First-principles data

Within DFT-HSE06, sainfeldite (Ca5(HAsO4)2(AsO4)2·4H2O) is found to have a calculated band gap of 6.03 eV.

Within PBE0, AlVP4O14 [P21, #4] is found to have a magnetic moment per atom of 0.00 μB/atom.

Be3ReO3HN2 [Pm, #6] (gap: HSE06, wavelength: 589, thickness: 500) was studied in r2SCAN+rVV10 with independent particles and HSE06's gap, where absorption reaches 1 per μm (remark: by direct transitions alone, 1.08 eV above the indirect gap), where its optical absorption edge taken at α = 1 μm⁻¹ equals 3.09 eV.

CuSe2O7 [C2/c, #15] was studied in r2SCAN+U+rVV10, where its cell volume per atom equals 13.8 Å^3/atom.

Within DFT-r2SCAN, the point defect Vac_O (q = 0) in Be2BO3F [R-3c, #167] (O-rich) is found to have a ΔE_f of 7.37 eV.

Within DFT-r2SCAN, In2Ni9Pr [P4/mbm, #127] is found to have a G-modulus of 67 GPa and an elastic modulus (E) of 174 GPa.

Nb2TaO6 [Pbcn, #60] was studied in DFT-r2SCAN, where its density ρ equals 7.26 g/cm^3, its formation energy with respect to competing phases equals 79 meV per atom, its cohesive energy (E_coh) equals 6.98 eV per atom and its D(E_F) equals 0.33 per eV per atom.

Within DFT-r2SCAN, RbCa2Mo2ReO12 [C2/c] is found to have a cell volume per atom of 20.9 Å^3/atom.

Within r2SCAN+rVV10, Ba2ON3F [C2/c, #15] is found to have a heat of formation of -1.88 eV per atom.

NbTiB4 [Pmmm, #47] was studied in DFT (LDA), where its G-modulus equals 260 GPa and its elastic modulus (E) equals 605 GPa.

Within DFT-r2SCAN, SrGeTe2 [R-3m, #166] is found to have a G-modulus of 27 GPa and an elastic modulus (E) of 67 GPa.

RuSrLi2Si [P4/nmm, #129] was studied in DFT-r2SCAN, where its proportion of the equilibrium crystal habit covered by {001} faces equals 63 %.